{"compound": "wurtzite AlN", "space_group": "P63mc", "system": "Sc on Al's site next to Zr on Al's site, charge -1, spin 1, about Cs symmetry, nucleus: N with 2 Al at 1.80 Å, 1 Zr at 2.09 Å and 1 Sc at 2.12 Å, 2.09 Å from the atom with the most spin", "method": "DD-PBE0 on HSE06 geometries", "isotropic ¹⁴N hyperfine coupling a [MHz]": -2.50, "axial ¹⁴N hyperfine coupling b (A∥ = a + 2b) [MHz]": -0.83, "net spin on the atom (in its Voronoi cell) [electrons]": 0.086}
{"compound": "h-BN", "space_group": "P63/mmc", "system": "Al on B's site next to Be on B's site, at the measured lattice, charge 0, spin 1/2, about C1 symmetry, nucleus: N with 3 B at 1.43 to 1.47 Å, 2.46 Å from the atom with the most spin", "method": "DFT-HSE06", "isotropic ¹⁴N hyperfine coupling a [MHz]": 2.86, "axial ¹⁴N hyperfine coupling b (A∥ = a + 2b) [MHz]": 1.54, "quadrupole coupling eQVzz/h of ¹⁴N [MHz]": 0.49, "field-gradient asymmetry η": 0.88, "net spin on the atom (in its Voronoi cell) [electrons]": 0.025, "net s spin on the atom (in its PAW sphere) [electrons]": 0.001}